m-hafnium oxide, Ba-Nb pair (Ba_Hf–Nb_Hf), charge -2, spin 1/2, about C1 symmetry, nucleus: Hf with 7 O at 2.05 to 2.25 Å, 3.49 Å from the atom with the most spin by HSE06 (remark: hardly checked against measurements for such a metal; the isotropic part lacks core polarization) → principal component of A(¹⁷⁷Hf) with the smallest absolute value 6.75 MHz, ¹⁷⁷Hf A-tensor eigenvalue of intermediate magnitude 7.23 MHz, largest-magnitude principal value of the ¹⁷⁷Hf hyperfine tensor 7.89 MHz